DFT results

| compound | space group | case | method | remark | result |
|---|---|---|---|---|---|
| FrSnBr3 | Pm-3m | Va_Br^{0} center, 35-atom simulation cell, with respect to the elemental phases | DFT-r2SCAN | doubtful | ΔEf 3.05 eV |
| Ti4SnSiN2 | P-6m2 | - | HISS | - | D(E) averaged from about 0.4 eV below to about 0.4 eV above EF 0.416 states/eV per atom |
| Cd2Hg5Te7 | I-4m2 | neutral Cd vacancy, 28-atom cell, from the pure elements | DFT-PBEsol | - | ΔEf 2.31 eV |
| ZrNH (110) | F-43m | 7.0 Å thick layer | HISS | - | calculated min. direct gap 3.033 eV |